Simulation summary

We ran DFT-PBEsol on neutral antisite Al on the Ga sublattice (4-fold site) in Ca<sub>2</sub>InGa<sub>3</sub>Al<sub>4</sub> (space group No. 115) (40 atoms/cell) and found that its density of electronic states g(E) within roughly 0.4 eV on either side of the Fermi level is 0.305 states/eV per atom.
We ran DFT-HSE06 on HfZrSiGeO8 (space group I-4m2) and found that its G<sub>Hill</sub> is 102.5 GPa, its VRH-averaged elastic modulus E is 267.3 GPa, its single-crystal elastic constant C11 is 407.7 GPa, its single-crystal elastic constant C12 is 77.91 GPa, its single-crystal elastic constant C13 is 152.9 GPa and its single-crystal elastic constant C33 is 483.9 GPa.
We ran DFT-r2SCAN on neutral antisite Ta on the Nb sublattice in Ta<sub>2</sub>NbRh<sub>2</sub>Co<sub>7</sub> (space group No. 99) (48 atoms/cell) and found that its average nearest-neighbor outward relaxation at the defect site is -0.001 Å and its largest displacement of a host atom is 0.002 Å.
When a P atom occupying a Si lattice site (site 2 of 3) in Ge<sub>3</sub>Si<sub>3</sub>C<sub>8</sub> (space group No. 160) (with 16.7% phosphorus) is calculated with DFT-PBEsol, the calculated E<sub>gap</sub> (HOMO-LUMO) is 0.000 eV.
When La2CrGa6 (space group Fm-3m) is calculated with DFT-PBEsol (remark: not the ground state), the spin polarization near the Fermi level is 45.78 %, the G<sub>Hill</sub> is 43.21 GPa, the VRH-averaged elastic modulus E is 109.5 GPa, the single-crystal elastic constant C11 is 178.3 GPa, the single-crystal elastic constant C12 is 28.53 GPa and the single-crystal elastic constant C44 is 29.38 GPa.
When TlHfS2F (space group P21/m) is calculated with DFT-HSE06, the calculated min. direct gap is 2.224 eV.
We ran r2SCAN+D3(BJ) on a (11-20) slab of Pt<sub>2</sub>AgCu<sub>4</sub> (space group No. 160) (film thickness 5.4 Å) and found that its density of electronic states g(E) within roughly 0.2 eV on either side of the Fermi level is 0.346 states/eV per atom.
We ran r2SCAN+D4 on a (001) slab of AuAl (space group No. 129) (film thickness 10.5 Å) and found that its vacuum work function is 4.16 eV.
We ran DFT-PBEsol on a (0001) slab of VSn<sub>2</sub> (space group No. 180) (film thickness 4.9 Å) and found that its spin polarization near the Fermi level is 38.36 % and its max. atomic spin moment m<sub>s</sub> is 2.456 μ_B.
When a (110) slab of SrYAgSSe<sub>2</sub> (space group No. 63) (film thickness 11.8 Å) is calculated with DFT-r2SCAN, the calculated electronic band gap is 2.04 eV.
We ran r2SCAN+D3(BJ) on a 2D sheet of NbW<sub>2</sub>MoS<sub>8</sub> (space group No. 6) (1L) and found that its vacuum work function is 5.97 eV.
When a neutral Ti-site vacancy in ZrTiPd (space group No. 123) (54-atom host supercell, chemical potentials taken from the elemental phases) is calculated with DFT-r2SCAN, the formation enthalpy is 2.64 eV.
When a Sn atom occupying a Si lattice site in Au<sub>4</sub>Si (space group No. 20) (substituted fraction x = 1/6) is calculated with DFT-HSE06, the substitution energy E<sub>sub</sub> is 0.37 eV.
Experiment gives Mn3Ge (D0_22, I4/mmm) a saturation moment per atom of 0.23 μB (298 K, composition Mn3.4Ge). We ran DFT-HSE06 on Mn3Ge (space group R-3m) and found that its net magnetization is 3.27 μB per atom.
We ran DFT-PBEsol on S substituting for B in YIr3B2 (space group P6/mmm) (1 in 12) and found that its substitution energy E<sub>sub</sub> is 1.19 eV.
We ran HSE12 on a (100) slab of PtSnS (space group No. 29) (film thickness 9.2 Å) (remark: doubtful: it includes the strain energy of another functional's geometry) and found that its surface formation energy is 1.07 J/m2.